First-principles data

With HISS, we obtain for Hg_Al in alpha-Al₂O₃ (space group R3̄c) (spin-polarized, total moment 1 μB at charge state +2 and 2 μB at charge state +1) (remark: the carrier changes its orbital on the way; such barriers missed their lab check, and real ones can be far lower) a Marcus capture barrier (hole capture at charge +1) of 0.05 eV.